formula & symmetry & functional & result \\
\hline
Ba2RhPdIn4 & Amm2 & DFT-r2SCAN & number of electrons in occupied 5p states per Ba atom 5.9; barycentre of the filled part of the Ba 5p band referenced to the Fermi energy -13.83 eV; number of electrons in occupied 4d states per Rh atom 8.6; barycentre of the filled part of the Rh 4d band referenced to the Fermi energy -1.94 eV; number of electrons in occupied 4d states per Pd atom 9.4; barycentre of the filled part of the Pd 4d band referenced to the Fermi energy -3.08 eV \\
monoclinic Na$_2$Ni(SO$_4$)$_2$·4H$_2$O & P2$_1$/c & r²SCAN+U & number of electrons in occupied 2p states per O atom 5.0; occupied O 2p band centre relative to the VBM -3.23 eV \\
orthorhombic erbium iron germanide Er$_3$FeGe$_3$ & Cmcm & DFT-r2SCAN & number of electrons in occupied 4p states per Ge atom 3.0; barycentre of the filled part of the Ge 4p band referenced to the Fermi energy -2.93 eV \\
tetragonal intermetallic Ba$_2$In$_3$GaAl$_4$ & P$\bar{4}$m2 & DFT-r2SCAN & number of electrons in occupied 4s states per Ga atom 1.2; barycentre of the filled part of the Ga 4s band referenced to the Fermi energy -6.00 eV; number of electrons in occupied 4p states per Ga atom 2.2; barycentre of the filled part of the Ga 4p band referenced to the Fermi energy -2.92 eV; number of electrons in occupied 3p states per Al atom 2.2; barycentre of the filled part of the Al 3p band referenced to the Fermi energy -3.09 eV \\
monoclinic intermetallic Na$_5$TlSn$_3$ & P2$_1$/c & DFT-r2SCAN & number of electrons in occupied 6s states per Tl atom 1.7; occupied Tl 6s band centre relative to the VBM -5.73 eV; number of electrons in occupied 6p states per Tl atom 2.2; occupied Tl 6p band centre relative to the VBM -1.55 eV; number of electrons in occupied 5s states per Sn atom 1.6; occupied Sn 5s band centre relative to the VBM -6.63 eV \\
monoclinic intermetallic Co$_4$ZnGa$_{11}$ & P2/m & DFT-r2SCAN & number of electrons in occupied 4p states per Ga atom 2.1; barycentre of the filled part of the Ga 4p band referenced to the Fermi energy -4.25 eV \\
Ba5As2 & C2/c & r²SCAN+rVV10 & number of electrons in occupied 5p states per Ba atom 6.0; barycentre of the filled part of the Ba 5p band referenced to the Fermi energy -14.57 eV; number of electrons in occupied 4s states per As atom 1.8; barycentre of the filled part of the As 4s band referenced to the Fermi energy -10.20 eV; number of electrons in occupied 4p states per As atom 4.9; barycentre of the filled part of the As 4p band referenced to the Fermi energy -2.30 eV \\
rhombohedral PtY$_8$Te$_4$S$_3$ & R$\bar{3}$m & r²SCAN+rVV10 & number of electrons in occupied 5p states per Te atom 4.6; barycentre of the filled part of the Te 5p band referenced to the Fermi energy -4.05 eV; number of electrons in occupied 3p states per S atom 4.6; barycentre of the filled part of the S 3p band referenced to the Fermi energy -5.37 eV \\
LaY6Te8 & Fm-3m & r²SCAN+rVV10 & number of electrons in occupied 5d states per La atom 2.2; number of electrons in occupied 4f states per La atom 0.2; barycentre of the filled part of the La 4f band referenced to the Fermi energy -2.48 eV; number of electrons in occupied 4d states per Y atom 2.2; number of electrons in occupied 5s states per Te atom 1.6; barycentre of the filled part of the Te 5s band referenced to the Fermi energy -12.44 eV \\
triclinic C$_{15}$H$_{18}$INO & P$\bar{1}$ & r²SCAN+rVV10 & number of electrons in occupied 2p states per C atom 2.8; occupied C 2p band centre relative to the VBM -4.95 eV; number of electrons in occupied 1s states per H atom 0.7; occupied H 1s band centre relative to the VBM -5.19 eV; number of electrons in occupied 2p states per O atom 4.6; occupied O 2p band centre relative to the VBM -3.22 eV \\
Pb2SiO4 & P-1 & DFT-r2SCAN & number of electrons in occupied 2p states per O atom 5.1; occupied O 2p band centre relative to the VBM -3.07 eV \\
rhombohedral titanium niobium sulfide Ti$_3$NbS$_6$ & R$\bar{3}$ & DFT-r2SCAN & number of electrons in occupied 3d states per Ti atom 2.8; barycentre of the filled part of the Ti 3d band referenced to the Fermi energy -3.19 eV; number of electrons in occupied 4d states per Nb atom 4.1; number of electrons in occupied 3p states per S atom 4.6; barycentre of the filled part of the S 3p band referenced to the Fermi energy -4.27 eV \\
Sc2Co2Ge2C & C2/m & DFT-r2SCAN & number of electrons in occupied 3d states per Sc atom 1.9; barycentre of the filled part of the Sc 3d band referenced to the Fermi energy -2.51 eV; number of electrons in occupied 3d states per Co atom 7.8; barycentre of the filled part of the Co 3d band referenced to the Fermi energy -2.50 eV; number of electrons in occupied 4s states per Ge atom 1.4; barycentre of the filled part of the Ge 4s band referenced to the Fermi energy -9.47 eV \\
rhombohedral intermetallic CaCu$_8$In$_3$ & R3m & DFT-r2SCAN & number of electrons in occupied 3d states per Cu atom 9.8; barycentre of the filled part of the Cu 3d band referenced to the Fermi energy -2.97 eV; number of electrons in occupied 5s states per In atom 1.3; barycentre of the filled part of the In 5s band referenced to the Fermi energy -5.66 eV; number of electrons in occupied 5p states per In atom 2.6; barycentre of the filled part of the In 5p band referenced to the Fermi energy -3.41 eV \\
SrZnO2 & I-42d & DFT-r2SCAN & number of electrons in occupied 3d states per Zn atom 9.9; occupied Zn 3d band centre relative to the VBM -4.87 eV; number of electrons in occupied 2p states per O atom 5.4; occupied O 2p band centre relative to the VBM -2.31 eV \\
tetragonal scandium bismuth oxide Sc$_2$BiO & P4/nmm & DFT-r2SCAN & number of electrons in occupied 3d states per Sc atom 1.7; barycentre of the filled part of the Sc 3d band referenced to the Fermi energy -3.25 eV; number of electrons in occupied 6s states per Bi atom 1.7; barycentre of the filled part of the Bi 6s band referenced to the Fermi energy -11.82 eV; number of electrons in occupied 6p states per Bi atom 4.0; barycentre of the filled part of the Bi 6p band referenced to the Fermi energy -3.21 eV \\
tetragonal intermetallic AgAl$_5$ & P4/mmm & DFT-r2SCAN & number of electrons in occupied 4d states per Ag atom 9.7; barycentre of the filled part of the Ag 4d band referenced to the Fermi energy -5.96 eV; number of electrons in occupied 3p states per Al atom 2.1; barycentre of the filled part of the Al 3p band referenced to the Fermi energy -4.44 eV \\
Cs5TlF6 & C2/m & DFT-r2SCAN & number of electrons in occupied 2p states per F atom 5.8; occupied F 2p band centre relative to the VBM -1.31 eV \\
triclinic C$_{12}$H$_8$FN$_3$ & P$\bar{1}$ & r²SCAN+rVV10 & number of electrons in occupied 2p states per F atom 5.3; occupied F 2p band centre relative to the VBM -6.34 eV \\
CrSbTe4 & C2/m & r²SCAN+rVV10 & number of electrons in occupied 3d states per Cr atom 4.9; barycentre of the filled part of the Cr 3d band referenced to the Fermi energy -2.01 eV; number of electrons in occupied 5s states per Sb atom 1.8; barycentre of the filled part of the Sb 5s band referenced to the Fermi energy -9.33 eV; number of electrons in occupied 5p states per Sb atom 2.9; number of electrons in occupied 5s states per Te atom 1.9 \\
trigonal TlGeSbO$_6$ & P$\bar{3}$1c & DFT-r2SCAN & number of electrons in occupied 6s states per Tl atom 0.8; occupied Tl 6s band centre relative to the VBM -5.36 eV; number of electrons in occupied 6p states per Tl atom 0.7; occupied Tl 6p band centre relative to the VBM -3.08 eV; number of electrons in occupied 4s states per Ge atom 0.6; occupied Ge 4s band centre relative to the VBM -7.21 eV \\
monoclinic intermetallic Ti$_5$Nb$_5$Mo$_2$ & C2/m & DFT-r2SCAN & number of electrons in occupied 3d states per Ti atom 2.8; barycentre of the filled part of the Ti 3d band referenced to the Fermi energy -1.30 eV; number of electrons in occupied 4d states per Nb atom 4.4; barycentre of the filled part of the Nb 4d band referenced to the Fermi energy -1.66 eV; number of electrons in occupied 4d states per Mo atom 5.4; barycentre of the filled part of the Mo 4d band referenced to the Fermi energy -2.03 eV \\
tetragonal strontium nickel copper nitride Sr$_2$NiCuN & P4/mmm & DFT-r2SCAN & number of electrons in occupied 3d states per Ni atom 8.7; barycentre of the filled part of the Ni 3d band referenced to the Fermi energy -2.26 eV; number of electrons in occupied 3d states per Cu atom 9.9; barycentre of the filled part of the Cu 3d band referenced to the Fermi energy -2.84 eV; number of electrons in occupied 2p states per N atom 4.6; barycentre of the filled part of the N 2p band referenced to the Fermi energy -3.95 eV \\
triclinic C$_{28}$H$_{24}$HgN$_2$O$_2$S$_2$ & P$\bar{1}$ & r²SCAN+rVV10 & number of electrons in occupied 2p states per N atom 3.6; occupied N 2p band centre relative to the VBM -5.55 eV; number of electrons in occupied 1s states per H atom 0.7; occupied H 1s band centre relative to the VBM -5.95 eV; number of electrons in occupied 5d states per Hg atom 9.9; occupied Hg 5d band centre relative to the VBM -6.08 eV \\
tetragonal potassium sodium technetium oxide K$_2$NaTcO$_4$ & I$\bar{4}$ & DFT-r2SCAN & number of electrons in occupied 3p states per K atom 5.9; occupied K 3p band centre relative to the VBM -14.25 eV; number of electrons in occupied 4d states per Tc atom 4.7; occupied Tc 4d band centre relative to the VBM -4.99 eV; number of electrons in occupied 2p states per O atom 4.9; occupied O 2p band centre relative to the VBM -4.18 eV \\
tetragonal Ca$_2$Rb$_2$SbP & P4mm & r²SCAN+rVV10 & number of electrons in occupied 4p states per Rb atom 6.0; occupied Rb 4p band centre relative to the VBM -11.63 eV; number of electrons in occupied 5s states per Sb atom 1.8; occupied Sb 5s band centre relative to the VBM -7.41 eV; number of electrons in occupied 5p states per Sb atom 4.9; occupied Sb 5p band centre relative to the VBM -0.46 eV \\
ScVFe2 & P4/mmm & DFT-r2SCAN & number of electrons in occupied 3d states per Sc atom 2.0; barycentre of the filled part of the Sc 3d band referenced to the Fermi energy -1.59 eV; number of electrons in occupied 3d states per V atom 3.9; barycentre of the filled part of the V 3d band referenced to the Fermi energy -2.23 eV; number of electrons in occupied 3d states per Fe atom 6.8; barycentre of the filled part of the Fe 3d band referenced to the Fermi energy -2.54 eV \\
hexagonal intermetallic Mg$_{14}$CuGa & P$\bar{6}$m2 & DFT-r2SCAN & number of electrons in occupied 3d states per Cu atom 9.9; barycentre of the filled part of the Cu 3d band referenced to the Fermi energy -2.85 eV; number of electrons in occupied 4s states per Ga atom 1.8; barycentre of the filled part of the Ga 4s band referenced to the Fermi energy -6.11 eV; number of electrons in occupied 4p states per Ga atom 3.6; barycentre of the filled part of the Ga 4p band referenced to the Fermi energy -2.64 eV \\
orthorhombic antimony selenide & Pnma & r²SCAN+rVV10 & number of electrons in occupied 5s states per Sb atom 1.9; occupied Sb 5s band centre relative to the VBM -8.33 eV; number of electrons in occupied 5p states per Sb atom 2.5; number of electrons in occupied 4p states per Se atom 4.5; occupied Se 4p band centre relative to the VBM -2.49 eV \\
monoclinic Fe$_2$PdP$_4$O$_{14}$ & P2$_1$/c & r²SCAN+U & number of electrons in occupied 2p states per O atom 5.1; occupied O 2p band centre relative to the VBM -3.96 eV \\
trigonal V$_2$FeAg$_2$RbO$_8$ & P$\bar{3}$ & r²SCAN+U & number of electrons in occupied 3d states per V atom 3.0; occupied V 3d band centre relative to the VBM -3.58 eV; number of electrons in occupied 2p states per O atom 4.9; occupied O 2p band centre relative to the VBM -2.79 eV \\
SrScPt2 & P4/mmm & DFT-r2SCAN & number of electrons in occupied 3d states per Sc atom 1.8; barycentre of the filled part of the Sc 3d band referenced to the Fermi energy -3.09 eV; number of electrons in occupied 5d states per Pt atom 9.2; barycentre of the filled part of the Pt 5d band referenced to the Fermi energy -3.22 eV \\